Calculated properties

Q: What does DFT (PBE) give for the (110) bcc In surface (10.5 Å thick film) (remark: doubtful: it includes the strain energy of another functional's geometry)?
A: The γ_surf is 0.3 J m-2.
As measured, In (I4/mmm) has a mean surface energy of 0.674 J/m² (high temperature, near melting point).

Q: What does PET-OMat-S+D3(BJ) (machine-learned potential) give for the (10-10) surface of MgLiP in P-62m (11.3 Å film)?
A: The γ_surf is 1.3 J m-2.

Task: estimate the r2SCAN meta-GGA result for the (010) SnGeSiN₄ surface in P2₁/m (4.7 Å thick film).
Answer: γ_surf 2.2 J m-2

Task: estimate the r2SCAN meta-GGA result for the (100) HfSiSe surface in P4/nmm (9.0 Å thick film).
Answer: γ_surf 1.7 J m-2

Task: estimate the DFT-LDA result for the (100) Si₂CGe surface in Pmn2₁ (3.4 Å thick film) (remark: doubtful: it includes the strain energy of another functional's geometry).
Answer: γ_surf 1.1 J m-2

Q: What does LDA (VWN) give for the (001) TaZr₂C₂N surface in I4/mmm (20.5 Å thick film) (remark: doubtful: it includes the strain energy of another functional's geometry)?
A: The γ_surf is 2.0 J m-2.

Task: estimate the MACE-MPA-0 (machine-learned potential) result for the (100) rutile IrO₂ surface (4.5 Å thick film).
Answer: γ_surf 1.6 J m-2

Q: What does SevenNet-0 (machine-learned potential) give for the (100) TiGeSi surface in Fdd2 (4.9 Å thick film)?
A: The γ_surf is 1.0 J m-2.

Q: What does DFT-LDA give for the (101) Ga₄Ti₂Y surface in I4/mmm (12.5 Å thick film)?
A: The γ_surf is 1.6 J m-2.

Q: What does LAK give for the (110) chalcopyrite BeSiAs₂ surface (11.3 Å thick film) (remark: doubtful: it includes the strain energy of another functional's geometry)?
A: The γ_surf is 1.0 J m-2.

Task: estimate the DFT (PBE) result for the (110) surface of MgCO3 in Pnma (9.4 Å film).
Answer: γ_surf 0.6 J m-2

Q: What does r2SCAN meta-GGA give for the (100) BiCuOTe surface in P4/nmm (4.1 Å thick film) (remark: doubtful: it includes the strain energy of another functional's geometry)?
A: The γ_surf is 0.3 J m-2.

Q: What does DFT (PBE) give for the (101̄0) Sn₂CuAu surface in P3̄m1 (7.5 Å thick film)?
A: The γ_surf is 0.6 J m-2.

Q: What does r²SCAN+rVV10 give for the (001) RbSO₂F surface in P2₁/m (20.4 Å thick film) (remark: doubtful: it includes the strain energy of another functional's geometry)?
A: The γ_surf is 0.2 J m-2.

Q: What does DFT (PBE) give for the (100) Mo₅Ti surface in P2/m (8.2 Å thick film) (remark: doubtful: it includes the strain energy of another functional's geometry)?
A: The γ_surf is 3.4 J m-2.

Task: estimate the DFT (PBE) result for the (0001) dhcp Pd surface (11.3 Å thick film) (remark: doubtful: it includes the strain energy of another functional's geometry).
Answer: γ_surf 1.2 J m-2
In the lab, Pd (fcc, Fm-3m) shows a mean surface energy of 2.1 J/m².

Q: What does PET-OMAD-S+D3(BJ) (machine-learned potential) give for the (11-20) surface of In5As4Sb in R3m (6.6 Å film)?
A: The γ_surf is 0.7 J m-2.

Q: What does MACE-MPA-0 (machine-learned potential) give for the (010) NbTaAsP surface in Imm2 (10.2 Å thick film)?
A: The γ_surf is 2.1 J m-2.

Q: What does DFT (PBEsol) give for the (001) Nb₂ZrCN₂ surface in I4/mmm (13.3 Å thick film)?
A: The γ_surf is 1.3 J m-2.

Task: estimate the DFT (PBE) result for the (010) NbTiSi₄ surface in Amm2 (7.0 Å thick film) (remark: doubtful: it includes the strain energy of another functional's geometry).
Answer: γ_surf 1.8 J m-2

Task: estimate the r2SCAN meta-GGA result for the (100) Al₂GaN₂As surface in I4̄m2 (5.1 Å thick film) (remark: doubtful: it includes the strain energy of another functional's geometry).
Answer: γ_surf 1.2 J m-2

Q: What does DFT (PBEsol) give for the (110) SnAgNi₂ surface in Fm3̄m (4.3 Å thick film)?
A: The γ_surf is 1.2 J m-2.

Task: estimate the DFT (PBE) result for the (112̄0) ordered Mg₀.₅Cd₀.₅Te surface in R3m (9.3 Å thick film).
Answer: γ_surf 0.3 J m-2

Q: What does revTPSS give for the (100) surface of marcasite-type RuSb2 in Pnnm (9.0 Å film) (remark: doubtful: it includes the strain energy of another functional's geometry)?
A: The γ_surf is 1.9 J m-2.